Simulation summary

Calculations on MoOI(ads) → MoI(ads) + O(ads) on tetragonal MoSi₂(110) (Mo/Si termination) with r2SCAN+rVV10//rev-vdW-DF2 (remark: the same calculation in rev-vdW-DF2 missed its lab check; the saddle has no imaginary mode on a rigid slab) yield an activation barrier from the adsorbed reactant of 1.25 eV.
With r2SCAN+rVV10, we obtain for one Pb atom on substrate-free monolayer 1H-MoSe₂ with one vacant Mo site (where it lands, in a periodic sheet of 80 atoms) a highest filled level relative to the vacuum (on the atom's side) of -4.99 eV and a lowest empty level relative to the vacuum (on the atom's side) of -4.62 eV.
With r2SCAN ΔSCF on r2SCAN+rVV10 geometries, we obtain for an O atom (in C12H28HfO4; bonded to C and Hf; O-C 1.41 Å, O-Hf 1.93 Å; one of 2 alike) of reacted Hf(OiPr)4 (split into C9H21HfO3 (on O) and C3H7O (on Si)) on amorphous SiO₂ surface with OH at an areal density of 4.1 nm⁻² (coverage 0.34 per nm²) (remark: its lab check passed, but had no case like this; one small patch, and a learned potential made the glass; the surface is metastable, as it has a lower form; other products may be lower) a core-level O 1s binding energy (from the vacuum level of the adsorbate-free surface, calibrated to one measured line) of 536.25 eV, a core-level O 1s binding-energy shift (relative to the substrate's own line) of -1.96 eV, an initial-state part of the O 1s shift (relative to the substrate's own line) of -1.38 eV and a final-state (screening) part of the O 1s shift (relative to the substrate's own line) of -0.58 eV.
Calculations on 5.6 HCl/nm² adsorbed on hydroxylated monoclinic ZrO₂(001) with an initial bridging-OH coverage of 7.5 nm⁻² (1.07 nm² cell) with rev-vdW-DF2//r2SCAN+rVV10 (remark: a rebuilt layer, which a real surface needn't reach) yield a shift of the vacuum level from the unmodified surface (against the potential deep in the slab) of 1.60 eV.
With DD-PBE0 on HSE06 geometries, we obtain for S on N's site next to a vacancy of Ga in wurtzite GaN in P63mc (charge -1, spin 1/2, about C1 symmetry, nucleus: N with 3 Ga at 1.93 to 1.94 Å, with the most spin) an isotropic ¹⁴N hyperfine coupling a of 35.1 MHz, an axial ¹⁴N hyperfine coupling b (A∥ = a + 2b) of 38.4 MHz, a quadrupole coupling eQVzz/h of ¹⁴N of 4.03 MHz and a net spin on the atom (in its Voronoi cell) of 0.834 electrons.
With r2SCAN on r2SCAN+rVV10 geometries, we obtain for a C atom (in C2H5; bonded to 3 H and C) of reacted C2H6 (split into C2H5 (on Si) and H (on N)) on bare β-Si3N4(0001) (coverage 0.67 per nm²) (remark: the surface is metastable, as it has a lower form; other products may be lower) a Bader charge of C (ground state) of 0.00 e, a Bader charge of C (with the core hole, counting its charge) of -1.10 e and an adsorbate's gain of Bader electrons with the core hole (which overstates the charge transfer) of 0.15.
With PBEsol, we obtain for an individual Re atom on the (0001) surface of Zn (remark: the same calculation in r2SCAN+rVV10 missed its lab check on barriers; functionals disagree on its spin) a hopping diffusion barrier in the easiest direction of 1.161 eV.
Calculations on the (0001) surface plane of hexagonal zirconium in P6₃/mmc (15.5 Å slab, relaxed in the 1×1 cell, cut between atomic planes 2.58 Å apart, for the outermost Zr atom) with r2SCAN (remark: r2SCAN probably overstates the clean faces' magnetism) yield an outward displacement from the bulk site of -0.07 Å, a lateral displacement from the bulk site of 0.00 Å, a shortest Zr-Zr distance of 3.081 Å and an atomic magnetic moment of 0.35 μB.